Simulation summary

formula  symmetry  system  expt.  method  remark  result
tetragonal Pt5Ni2  I4/mmm  uniaxially strained by +0.5% along [110]  -  DFT-PBEsol  -  density of states within about 0.2 eV of the Fermi energy 1.727 states/eV per atom; DOS spin polarization near EF -14.52 %; largest atomic spin magnetic moment 0.596 μ_B; strain energy per atom 0.193 meV per atom; uniaxial tensile stress (negative in compression) 0.917 GPa
orthorhombic Mo2RhPt  Cmmm  +6.75% [100]/[010] shear strain  -  DFT-r2SCAN  -  density of states within about 0.2 eV of the Fermi energy 0.684 states/eV per atom; mean magnitude of the group velocity on the Fermi surface 4.893 10⁵ m/s; strain energy per atom 40.64 meV per atom; shear stress component 12.97 GPa
cubic NbCo2Ir  Fm-3m  -  -  LAK  -  formation energy per atom -0.20 eV atom⁻¹
kyanite (Al2SiO5)  P-1  biaxially strained by -1% in the (001) plane  unstrained Al2SiO5 (kyanite, P-1): band gap 9.4 eV (300 K, normal-incidence specular reflectance)  DFT-PBEsol  doubtful: a label or description may not fit the structure that was computed  calculated direct gap Eg,dir 5.784 eV
Pt5S8Se2  P-3m1  +3% uniaxial strain along [1-100]  -  DFT (LDA)  -  calculated direct gap Eg,dir 0.579 eV
orthorhombic CaTiF5  Immm  -  -  DFT-r2SCAN  not the ground state  formation energy per atom -3.88 eV atom⁻¹
tetragonal Mn3Al5  P4/mmm  -  -  DFT (LDA)  -  cell volume per atom 12.5 Å^3/atom
monoclinic Sr4MgZnSb4  Cm  biaxially strained by +1.5% in the (001) plane  -  evGW0@r2SCAN  -  calculated direct gap Eg,dir 1.431 eV
TiWCo5RuAl4  Pmmm  -  -  MACE-MPA-0 (machine-learned potential)  -  cell volume per atom 12.6 Å^3/atom
tetragonal Sr4WSnO8  P4/mmm  uniaxially strained by +1.5% along [100]  -  DFT-r2SCAN  -  cell parameter along the c axis 12.76 Å; density 6.330 g/cm³; nearest-neighbor distance averaged over all atoms 2.142 Å; shortest bond length from W to its first coordination sphere 1.987 Å; longest W–X distance (X = first-shell neighbor) 2.084 Å; average lateral strain -0.310 %
orthorhombic Pd4NiCuSn2  Pmmm  -  -  optB88-vdW  doubtful: it includes the strain energy of another functional's geometry  formation energy per atom -0.34 eV atom⁻¹
orthorhombic CI4  Fdd2  -  -  rev-vdW-DF2  doubtful  hole effective mass (harmonic mean over directions) 1.452 m0
monoclinic C5H10N2Te2  C2/c  at 6 gigapascals  -  HSE06+D3(BJ)  -  effective mass of electrons 0.96 m0
monoclinic VP4  C2/c  -  -  DFT-r2SCAN  -  density of states within about 0.2 eV of the Fermi energy 0.454 states/eV per atom
orthorhombic SrCuSi2  Cmcm  -  -  r2SCAN+SOC  -  calculated energy gap 0.00 eV
orthorhombic ScAl2GaN4  Cmmm  -  -  DFT-r2SCAN  -  formation energy per atom -1.25 eV atom⁻¹